Calculated properties

TM predicts that Ge_Ni[0] (next to 1 Ge, 4 Ni and 5 Si) in monoclinic Ge1 Ni3 Si2 (P21/m) (24-atom supercell, referenced to the pure elements) (remark: doubtful: it includes the strain energy of another functional's geometry) has an energy of formation of 3.28 eV.
HSE predicts that He_i[0] in tetragonal Ag2 La1 O4 (I41/a) (28-atom supercell, referenced to the pure elements) (remark: doubtful: it includes the strain energy of another functional's geometry) has an energy of formation of 2.16 eV.
GGA-PBEsol predicts that Pd_Se[0] in tetragonal Pd8 Se1 Zn2 (P4/mmm) (44-atom supercell, referenced to the pure elements) has an energy of formation of 2.61 eV.
HSE predicts that Va_Cd[0] in rhombohedral Cd1 F6 Rh1 (R-3) (32-atom supercell, referenced to the pure elements) (remark: doubtful: it includes the strain energy of another functional's geometry) has an energy of formation of 6.90 eV.
SG4 gives B_i[0] in tetragonal Ca2 Cu1 Ir1 N1 (P4/mmm) (30-atom supercell, referenced to the pure elements) (remark: doubtful: it includes the strain energy of another functional's geometry) an energy of formation of 0.47 eV.
BEEF-vdW gives C_i[0] in monoclinic Hf1 N4 Sc1 Zr2 (P2/m) (32-atom supercell, referenced to the pure elements) (remark: doubtful: it includes the strain energy of another functional's geometry) an energy of formation of 4.55 eV.
GGA-PBEsol gives Va_Sn[0] (site 1 of 3) in orthorhombic Ir1 La2 Pt3 Sn4 (C222) (30-atom supercell, referenced to the pure elements) an energy of formation of 2.23 eV.
GGA-PBEsol predicts that Va_Nb[0] in hexagonal Ge1 Nb1 Ti1 (P-62m) (27-atom supercell, referenced to the pure elements) has an energy of formation of 2.74 eV.